DD-PBE0 + transition-state theory with r²SCAN prefactors predicts that two H at a single O vacancy site in amorphous In Ga Zn oxide with In, Ga and Zn in the atomic ratio 1:4:1 (site mean) (remark: a learned potential made the glass; not checked against measurements) has a common logarithm of the jump frequency in s⁻¹ for the lowest-barrier H migration step among metal cations, charge state 0, at 100 °C of 0.7, a common logarithm of the jump frequency in s⁻¹ for the lowest-barrier H migration step among metal cations, charge state 0, at 250 °C of 4.2 and a common logarithm of the jump frequency in s⁻¹ for the lowest-barrier H migration step among metal cations, charge state 0, at 400 °C of 6.2.